Calculated properties

HISS gives O2 as a molecular interstitial in an amorphous InGaZnO4 model obtained by cooling at 3 K ps⁻¹ (remark: a learned potential made the glass; not checked against measurements, and a related check on crystals missed) a standard deviation over sites beside voids of the effective correlation energy U of 0.28 eV.